DFT results

## GeSe/In2Se3-tet van der Waals heterostructure
r2SCAN+rVV10 with HSE06 band edges results
remark: this method failed a lab check: barrier for holes
VBO (In2Se3-tet relative to GeSe): -0.511 eV

## PtSe2/Cu2WS4 van der Waals heterostructure
r2SCAN+rVV10 with HSE06 band edges results
remark: this method failed a lab check: barrier for holes
VBO (Cu2WS4 relative to PtSe2): -0.479 eV

## MoSTe on ZrSeS
r2SCAN+rVV10 with HSE06 band edges results
remark: unreliable, as it has next to no gap; this method failed a lab check: barrier for holes
VBO (ZrSeS relative to MoSTe): -1.08 eV

## GaSe/BiClTe van der Waals heterostructure
r2SCAN+rVV10 with HSE06 band edges results
remark: this method failed a lab check: barrier for holes
VBO (BiClTe relative to GaSe): 0.382 eV

## MoxW1−xS2 (x = 0.75)/WS2 van der Waals heterostructure
r2SCAN+rVV10 with HSE06 band edges results
remark: this method failed a lab check: barrier for holes
VBO (WS2 relative to Mo0.75W0.25S2): 0.290 eV

## YOBr/GaS van der Waals heterostructure
r2SCAN+rVV10 with HSE06 band edges results
remark: this method failed a lab check: barrier for holes
VBO (GaS relative to YOBr): 1.22 eV

## Bi2Se3/SiH van der Waals heterostructure
r2SCAN+rVV10 with HSE06 band edges results
remark: this method failed a lab check: barrier for holes
VBO (SiH relative to Bi2Se3): 0.768 eV

## BN/BiOI van der Waals heterostructure
r2SCAN+rVV10 with HSE06 band edges results
remark: this method failed a lab check: barrier for holes
VBO (BiOI relative to BN): -0.0833 eV